Formula  Space group  System  Functional  Remark  Result
trigonal VInCaF6  P312, No. 149  neutral O_i, 27 atoms per supercell, pure elements as reference  DFT (PBEsol)  -  formation energy -3.00 eV
cubic LuF3  Pm-3m, No. 221  neutral Cu_i, lutetium-rich, 32 atoms/cell  MACE-MPA-0 (machine-learned potential)  -  formation energy 3.05 eV
orthorhombic ScHfAs  Pmm2, No. 25  -  DFT (PBEsol)  doubtful  enthalpy of mixing ΔH_mix from the P4/nmm end members Sc2As and Hf2As 36.23 meV/atom
tetragonal Pb8Au3AgCa4  I-42m, No. 121  -  BEEF-vdW  doubtful: it includes the strain energy of another functional's geometry  formation enthalpy -0.33 eV atom⁻¹
monoclinic Cd5PbS6  Pm, No. 6  -  HSE06 hybrid DFT  -  computed maximum gap around the Fermi energy 2.143 eV; computed E_gap (HOMO-LUMO) 2.143 eV
trigonal SnPbS2  P-3m1, No. 164  (10-10) slab, film thickness 4.7 Å  DFT (PBEsol)  -  ionization potential 4.83 eV
monoclinic TiRb2Br4I2  C2/m, No. 12  (010) slab, film thickness 3.7 Å  r2SCAN meta-GGA  -  electron affinity 4.70 eV
monoclinic NiPd  C2/m, No. 12  (001) slab, film thickness 8.6 Å  DFT (PBEsol)  -  specific surface energy 2.06 J m-2
Cu2NiO3  Pmmn  (010) surface, 14.0 Å film  DFT-LDA  not the ground state; doubtful  workfunction 5.11 eV
orthorhombic CdMg2Se2Te  Cmc21, No. 36  (100) slab, film thickness 19.6 Å  HSE06 hybrid DFT  -  ionization potential 6.39 eV
tetragonal Cu3Ag2  I4/mmm, No. 139  (001) slab, film thickness 8.7 Å  r2SCAN+SOC  doubtful  workfunction 4.33 eV
tetragonal Au4Ni  I4/m, No. 87  (110) slab, film thickness 8.9 Å  DFT (PBEsol)  -  specific surface energy 1.41 J m-2
rhombohedral MgB2GeO6  R-3, No. 148  neutral V_B, 40 atoms per supercell, pure elements as reference  DFT-LDA  doubtful: it includes the strain energy of another functional's geometry  formation energy 11.27 eV
orthorhombic Zn2BeS3  Imm2, No. 44  (010) slab, film thickness 5.5 Å  MGGAC  -  ionization potential 6.35 eV
trigonal Ga2Au2ScY  P-3m1, No. 164  (11-20) slab, film thickness 6.6 Å  optB88-vdW  -  electronic DOS in a window of about ±0.2 eV centered on the Fermi energy 0.825 states/eV per atom
rhombohedral Mg2STe  R3m, No. 160  (11-20) slab, film thickness 8.5 Å  WC  -  electron affinity 3.42 eV
tetragonal Sn3AuBa  I4mm, No. 107  (100) slab, film thickness 10.0 Å  mBEEF  -  workfunction 3.87 eV
PtAl8  I4/mmm  Ni substituting for Pt, 1 in 8  HSE06 hybrid DFT  -  electronic DOS in a window of about ±0.4 eV centered on the Fermi energy 0.340 states/eV per atom
L12 Pd3Ti  -  -  r2SCAN meta-GGA  -  electronic DOS in a window of about ±0.4 eV centered on the Fermi energy 0.816 states/eV per atom
orthorhombic InZrSb2  Amm2, No. 38  (010) slab, film thickness 7.9 Å  SCAN+rVV10  -  electronic DOS in a window of about ±0.2 eV centered on the Fermi energy 0.405 states/eV per atom
monoclinic AlGaIn6N8  Pm, No. 6  neutral V_N (site 7 of 8), 32 atoms/cell  SCAN+rVV10  -  computed maximum gap around the Fermi energy 0.896 eV; computed E_gap (HOMO-LUMO) 0.000 eV
Ti2WO6  -  (10-10) thin film, ~13 Å thick, indexed on the ordered crystal's axes, outermost Ti replaced by Nb  HISS  -  computed E_g 0.00 eV
monoclinic CdMgSSe  Cm, No. 8  (010) slab, film thickness 4.2 Å  DFT-LDA  doubtful: it includes the strain energy of another functional's geometry  specific surface energy 0.46 J m-2
orthorhombic MnWTa2  Pmma, No. 51  -  BEEF-vdW  -  formation enthalpy -0.14 eV atom⁻¹